DFT results

## tetragonal VN(110) surface (I41md), thickness t = 6.6 Å
LDA results
electron affinity: 3.58 eV

## Sn4GeSSe9 (Cm), sheet, 2 layers
optPBE-vdW results
remark: doubtful
electron affinity: 5.58 eV